Calculated properties

Task: estimate the HSE06 hybrid DFT result for a C_Y center in cubic yttrium(III) oxide in No. 206 (on the 24d site with 6 O neighbours at a mean 2.28 Å) (remark: a charge may not be stable; the host's gap may be too narrow; this method missed its lab check).
Answer: transition level ε(2-/-) measured from the VBM 5.20 eV and transition level ε(2-/-) measured down from the CBM 0.45 eV

Q: What does r2SCAN meta-GGA give for a Zn atom (neighbours O at 1.88, 1.94, 1.95 and 2.36 Å; nearest metal Ga at 2.96 Å; 4.4 Å from the defect) at an O vacancy (charge +1; the missing O was bonded to 3 Ga; nearest metals Ga at 1.9 Å, Ga at 1.9 Å, Ga at 2.1 Å, Ga at 3.5 Å and Ga at 3.6 Å) in amorphous In-Ga-Zn oxide (In:Ga:Zn = 1:3:2) (remark: a learned potential made the glass; this form is never the stable one in HSE06)?
A: The s-like net spin within the atom's PAW radius is 0.004 electrons, the α minus β p-electron population in the atom's PAW sphere is 0.002 electrons and the l = 2 spin population in the atom's PAW augmentation sphere is 0.002 electrons.

Task: estimate the rev-vdW-DF2//r2SCAN+rVV10 result for the reaction O-H* + Si(nPr)(OMe)3 → O-Si(nPr)(OMe)2* + MeOH (Si(nPr)(OMe)3 = trimethoxy(propyl)silane) on amorphous Ta2O5 surface with an OH density of 4.7 nm⁻² (1.27 nm² cell) (remark: not checked against measurements; one patch of a glass that a learned potential made; other bonds change too; the slab has a lower form).
Answer: reaction energy with the products still adsorbed, referenced to the separated reactants -1.76 eV, overall reaction energy, separated reactants to separated products -1.04 eV and by-product desorption energy 0.72 eV

Q: What does r2SCAN meta-GGA give for S on O's site next to interstitial Na in α-quartz SiO2 in P3221 (charge -1) (remark: such values missed their lab check; the frozen core may make Si's shifts 10 to 20% too large)?
A: The initial-state Si 2p core-level shift ΔEB with respect to the perfect crystal for the atom at 2.0 Å from the defect centre is -1.74 eV, the initial-state Si 2p core-level shift ΔEB with respect to the perfect crystal for the atom at 3.1 Å from the defect centre is -1.57 eV, the initial-state Si 2p core-level shift ΔEB with respect to the perfect crystal for the atom at 4.4 Å from the defect centre is -1.10 eV and the initial-state Si 2p core-level shift ΔEB with respect to the perfect crystal for the atom at 4.6 Å from the defect centre is -0.15 eV.

Task: estimate the RPBE result for an isolated surface vacancy on fcc-Al(111) (in a larger cell of 150 sites, ideal cut) (remark: not checked against measurements).
Answer: formation energy relative to the bulk 0.44 eV

Task: estimate the ωB97M-V/SMD//B3LYP-D4 with 12 explicit outer waters result for the protolytic equilibrium [RuO2F(OH)(H2O)] ⇌ [RuO2F(OH)2]⁻ + H⁺ in aqueous medium (remark: this method missed its lab check; the method's mean absolute error on like measurements is 1.6 log units; a closed shell was kept, though an open one is lower).
Answer: acid dissociation constant (pKa) at 25 °C 2.1 and standard Gibbs free energy of reaction at 25 °C 12.2 kJ mol⁻¹

Task: estimate the B2GP-PLYP-D3(BJ)//ωB97X-D3(BJ) result for the InCl(NC4H8)⁻ + Cl dissociation channel of electron attachment to an isolated InCl2(NC4H8) molecule (ligand: pyrrolidino) (remark: not checked against measurements).
Answer: thermodynamic threshold (T = 0 K) 1.09 eV

Task: estimate the dielectric-dependent range-separated hybrid r2SCAN result for a vacancy of S beside a vacancy of S in the same plane in free-standing monolayer GeS (puckered) (remark: a further charge may be stable; a charge is only barely stable).
Answer: preferred charge state when the Fermi level lies at the middle of the band gap 0.00 e, most positive thermodynamically stable charge 2 e and most negative stable charge state -1 e

Task: estimate the r2SCAN+rVV10 result for H2 adsorbed on amorphous Si3N4 with 4.3 NH2 and 4.3 NH per nm², carrying the product of Mo(cht)(CO)3 → Mo(cht)(CO)2* + CO (1.16 nm² cell) (remark: one patch of a glass that a learned potential made; the slab has a lower form).
Answer: shortest H–O distance between the molecule and the surface (H in the molecule, O in the surface) 2.68 Å and adsorbate net charge from Bader analysis 0.00 e

Q: What does CCSD(T)//ωB97X-D3(BJ) give for the exchange reaction MoO2Br2(g) + SiH2Cl2(g) → MoO2BrCl(g) + SiH2BrCl(g) (remark: not checked against measurements; its basis overbinds saddles with such heavy atoms, so the barrier is probably too low)?
A: The enthalpy of activation at 298 K (singlet pathway, from separated reactants) is 102.1 kJ mol⁻¹.

Task: estimate the RPBE on rescaled r2SCAN geometries result for an O_i center in Ru2Al3 in No. 139 (another low site, O next to 2 Al and 4 Ru, 1.54 Å from the nearest ideal Al site) (remark: not checked against measurements).
Answer: ZPE-uncorrected site energy measured from the r2SCAN-preferred oxygen site (coordination of 3 Al and 1 Ru) 0.32 eV

Task: estimate the r2SCAN meta-GGA result for an O atom (bonded to 1 In and 2 Ga; 3.14 Å from the defect) at an O vacancy (charge +2; the missing O was bonded to 3 In and 1 Ga; nearest metals Ga at 2.1 Å, In at 2.3 Å, In at 2.4 Å, In at 2.5 Å and Zn at 3.1 Å) in non-crystalline InGaZnO4 (remark: such values missed their lab check; a learned potential made the glass; includes a lasting rearrangement of the glass).
Answer: electric quadrupole coupling constant C_Q of the O-17 nucleus 5.02 MHz and electric-field-gradient (EFG) asymmetry η 0.59

Task: estimate the RPBE ΔSCF on r2SCAN+rVV10 geometries result for a surface Ru atom (bonded to 2 H, O and 9 Ru; 1.1 Å below the adsorbate-free surface's top heavy atom) beside reacted AsH3 (split into As (on Ru) and 3 × H (on Ru)) on Ru(0001), with a quarter layer of O in hcp hollows (2×2) (coverage 0.99 per nm²) (remark: its lab check passed, but had no case like this; other products may be lower).
Answer: Ru 3d5/2 core-level binding energy relative to EF (calibrated against one experimental peak) 280.00 eV and Ru 3d5/2 BE shift from the substrate signal 0.00 eV

Q: What does HSE06 hybrid DFT give for a V_Sn center in rutile stannic oxide (charge -3, spin 1/2, about C1 symmetry, nucleus: Sn with 6 O at 1.94 to 2.10 Å, 4.74 Å from the atom with the most spin) (remark: the isotropic part lacks core polarization)?
A: The smallest-magnitude principal value of the ¹¹⁹Sn hyperfine tensor is 10.4 MHz, the intermediate-magnitude principal value of the ¹¹⁹Sn hyperfine tensor is 13.5 MHz and the largest-magnitude ¹¹⁹Sn A-tensor principal component is 13.7 MHz.

Task: estimate the r2SCAN+rVV10//rev-vdW-DF2 result for Al–Cl scission on Al/Ni-terminated NiAl(110) (*Al(CH3CH(CH2)CH3)Cl → *Al(CH3CH(CH2)CH3) + *Cl) (remark: the same calculation in rev-vdW-DF2 missed its lab check; no saddle was found on the path).
Answer: barrier along the proposed path, relative to the adsorbed reactant 0.34 eV

Task: estimate the ωB97M-V//ωB97X-D3(BJ) result for gaseous Mo(O)Et⁻ (anion of: ethyloxomolybdenum) (remark: a ground state's spin is unsure).
Answer: ground-state 2S + 1 value 3

Task: estimate the scalar-relativistic PBE0 result for an isolated pair of neutral Lu and Bi atoms (lowest electronic state found, relative to the separate atoms) (remark: not checked against measurements).
Answer: pair potential V(r) at r = 0.45 Å 7790.1 eV, pair potential V(r) at r = 0.5 Å 5447.1 eV, pair potential V(r) at r = 0.6 Å 2792.8 eV, pair potential V(r) at r = 0.7 Å 1548.9 eV, pair potential V(r) at r = 0.8 Å 899.3 eV and pair potential V(r) at r = 0.9 Å 542.5 eV

Q: What does r2SCAN + transition-state theory with r2SCAN vibrations give for Zr_ad on Si/Zr-terminated ZrSi(111) (CrB prototype) (ideal cut, lowest-energy termination) (remark: this method missed its lab check on pure metals' adatoms; uses lower magnetic states in which it wasn't relaxed; the path runs obliquely to this direction)?
A: The log10 of the defect diffusivity along [1-10] in cm²/s at 300 °C is -9.0, the log₁₀ δD (surface mass transport, cm³/s, 100 °C, along [1-10], stoichiometric) is -57.4, the log₁₀ δD (surface mass transport, cm³/s, 300 °C, along [1-10], stoichiometric) is -40.8 and the log₁₀ δD (surface mass transport, cm³/s, 400 °C, along [1-10], stoichiometric) is -36.2.

Q: What does rev-vdW-DF2 give for an adlayer of atomic Si on Si/Ti-terminated C54-TiSi2(131) (axes a < b < c) (1.11 nm² cell) (remark: not checked against measurements; the surface itself rearranges; at best metastable in rev-vdW-DF2)?
A: The E_form per adsorbate (mean, 18.1 nm⁻², reference states SiH4(g), H2(g)) is -0.08 eV.

Q: What does r2SCAN ΔSCF on HSE06 geometries give for an added F atom (bonded to 1 Ga at 1.92 Å and 1 In at 2.24 Å with an angle of 125°; 1.6 Å into the amorphous InGaZnO4 from the interface) at an O vacancy with added 2 F (charge 0; 2.9 Å into the amorphous InGaZnO4 from the interface) in a stack of amorphous SiO2 on amorphous InGaZnO4 (model 2) (remark: atoms' shifts narrowly missed their lab check; one small model of the interface; includes a wider rearrangement of the stack)?
A: The F 1s core level to amorphous InGaZnO4 VBM energy separation (calibrated to one measured peak) is 683.57 eV.

Q: What does r2SCAN ΔSCF on r2SCAN+rVV10 geometries give for a surface O atom (bonded to 3 Al, and to Zr of the adsorbate; 1.8 Å below the adsorbate-free surface's top heavy atom) beside intact adsorbed ZrCl4 on OH-terminated amorphous Al2O3 (7.2 OH nm⁻²) (coverage 0.90 per nm²) (remark: its lab check passed, but had no case like this; one small patch, and a learned potential made the glass; the surface is metastable, as it has a lower form; a bond of the surface opens)?
A: The O 1s core-electron binding energy (CEBE) from the adsorbate-free substrate's vacuum level on a scale anchored to one measured line is 535.93 eV, the O 1s BE shift from the substrate signal is -0.11 eV, the initial-state term of ΔEB(O 1s) relative to the substrate line is 0.13 eV and the final-state term of ΔEB(O 1s) relative to the substrate peak is -0.24 eV.

Task: estimate the ωB97M-V//ωB97X-D3(BJ) result for ZrF⁺ formation from gaseous ZrFCl⁺ by neutral loss of Cl (remark: not checked against measurements).
Answer: ΔE_diss(0 K) 4.73 eV

Q: What does r2SCAN molecular dynamics give for one impact of a neutral 5 eV F atom on bare Cu(111) (incident along the normal, aimed at a point 0.1 Å from the highest Cu atom, on a line that passes 0.10 Å from Cu at the top and 1.36 Å from Cu 2.1 Å below the top, slab at 0 K) (remark: not checked against measurements; the total energy wasn't well conserved; one trajectory, not a mean)?
A: The energy along the normal that the reflected F lacks to escape is 0.05 eV and the lateral kinetic energy of the reflected F (as it skims along the surface) is 0.23 eV.

Task: estimate the ωB97M-V without VV10//ωB97X-D3(BJ) result for gaseous GeHFCl (name: chlorofluorogermyl radical) (remark: not checked against measurements).
Answer: mean static electronic polarizability ⟨α⟩ 6.91 Å3

Q: What does LAK on r2SCAN geometries give for an In atom (bonded to 5 O at 2.10 to 2.23 Å) in amorphous phase of In-Ga-Zn-O with 2:1:1 cation stoichiometry (defect-free, quenched sample 1) (remark: such values missed their lab check, which had only other elements; a learned potential made the glass; the sign means little, as η is near 1)?
A: The ¹¹⁵In quadrupolar coupling constant C_Q is 43 MHz.

Q: What does PBE0-D3(BJ)//ωB97X-D3(BJ) give for the gas-phase dissociation ZrCl2(OMe)2 → ZrCl(OMe)2 + Cl (remark: not checked against measurements)?
A: The bond dissociation energy (BDE) at 0 K is 5.05 eV.

Q: What does optB88-vdW//rev-vdW-DF2 give for the reaction 3 PtSi(s) + Pt(CH3)2(CO)2(g) → 2 Pt2Si(s) + SiO2(s) + 5/2 C(s) + 3/2 CH4(g) (remark: this method missed its lab check, putting depositions too far uphill)?
A: The electronic energy change of the reaction, ΔE is -8.12 eV, the free energy change of the reaction at 200 °C, 1 bar of each gas is -7.62 eV, the free energy change of the reaction at 300 °C, 1 bar of each gas is -7.52 eV and the free energy change of the reaction at 400 °C, 1 bar of each gas is -7.42 eV.

Task: estimate the HSE06 on r2SCAN geometries result for a Ga atom (bonded to 5 O; 3.00 Å from the defect) at an O vacancy (charge +2; the missing O was bonded to 2 In and 1 Ga; nearest metals In at 2.1 Å, In at 2.7 Å, Ga at 3.0 Å, Ga at 3.1 Å and Ga at 3.2 Å) in non-crystalline In-Ga oxide of metal composition In:Ga = 1:1 (remark: such values missed their lab check; a learned potential made the glass; includes a lasting rearrangement of the glass).
Answer: ⁷¹Ga quadrupole coupling C_Q (eQV_zz/h) 16.7 MHz

Q: What does r2SCAN meta-GGA give for an O vacancy with added N near the interface of amorphous HfO2 on amorphous InGa3Zn2O8 (0.1 Å into the amorphous HfO2 from interface 2) (remark: one site in one model; a metastable level in HSE06; the glass itself may hold the carrier; includes a wider rearrangement of the stack; the same calculation in HSE06 missed its lab check)?
A: The (+3/+2) charge transition level above the VBM of amorphous InGa3Zn2O8 is 1.14 eV and the (+2/+1) charge transition level above the VBM of amorphous InGa3Zn2O8 is 1.03 eV.

Q: What does ωB97M-V/C-PCM//B3LYP-D4 with no outer waters give for the aqueous conversion of [Zr(OH)4(H2O)2] and H2O2 into [Zr(O2)(OH)2(H2O)2] with elimination of 2 H2O (ligand, in any protonation state: peroxide) (remark: not checked against measurements, and ωB97M-V/SMD's mean absolute error on binding constants is 8.1 log units)?
A: The log K value for the reaction at 25 °C is -1.3.

Q: What does HSE06+rVV10 on r2SCAN+rVV10 geometries give for one Ti atom on free-standing graphene with a single C vacancy (remark: the same calculation in r2SCAN+rVV10 missed its lab check)?
A: The E_sheet + E_free atom − E_sheet+atom at the most stable site is 7.65 eV, the penetration transition-state energy vs. free atom is -3.77 eV, the relative energy of the deepest site (zero: adatom on pristine sheet) is -6.31 eV and the transition-state energy for passing through the sheet, relative to an adatom on the pristine sheet is -2.43 eV.

Task: estimate the PBEsol ΔSCF on r2SCAN geometries result for the mean line of the regular Ta atoms 3 to 5.5 Å from the metal in the amorphous Ta2O5 in a stack of TiN(001)–amorphous Ta2O5–TiN(001) junction with O added at an areal density of 5.2 nm⁻² (remark: one small model of the interface; the oxide's binding energies are probably too high).
Answer: ΔEB(Ta 4f) relative to TaF5 vapor (solid referred to the Fermi level, vapor to the vacuum level) -9.89 eV